{"formula": "Mo(C₆H₆)(CO)* dissociation into Mo(CO)* and C₆H₆* on Mo(110)", "xc": "optB88-vdW//rev-vdW-DF2", "remark": "this method puts whole depositions too far uphill; close to its periodic image, so may depend on the cell's size", "reaction energy at infinite separation of the adsorbed species [eV]": 0.37}
{"formula": "an adlayer of atomic F on N-terminated ε-TaN(10-11)", "case": "1.12 nm² cell", "xc": "rev-vdW-DF2", "remark": "the surface itself rearranges; at best metastable in rev-vdW-DF2; lies above a mixture of thinner and denser layers in rev-vdW-DF2", "work function at a coverage of 16.1 per nm² [eV]": 6.48, "average net Bader charge on each adsorbate at 16.1 nm^-2 [e]": -0.66}
{"formula": "Ir/Ir(111), single adatom at a B-type step with alternating Ir and Al edge atoms", "xc": "r²SCAN+rVV10", "remark": "this method missed its lab check on barriers; the adatom is metastable, as it's lower once it enters or rearranges the surface; the program warned about an electronic state; the added element's arrangement is assumed", "hopping barrier for interlayer transport down the step, measured from the upper-edge site [eV]": 0.813, "interlayer diffusion barrier by the exchange (push-out) mechanism, from the upper step edge [eV]": 0.062}
{"formula": "non-crystalline In–Ga–Zn oxide with [In]:[Ga]:[Zn] = 3:1:1", "case": "O atom (bonded to 3 In; 2.90 Å from the defect) at interstitial H (charge +1; as a hydroxyl; nearest metals In at 2.6 Å, In at 2.7 Å, In at 2.8 Å, Ga at 2.8 Å and In at 3.0 Å)", "xc": "r2SCAN meta-GGA", "remark": "not checked against measurements; a learned potential made the glass; without the cell's charged background, about 0.2 eV higher per unit of positive charge; with the core hole its sign may differ", "O 1s XPS binding energy shift (initial-state approximation) referenced to the mean of all O sites in the defect-free film [eV]": -0.24, "O 1s binding energy shift in the initial-state approximation, relative to the same atom without the defect [eV]": 0.14}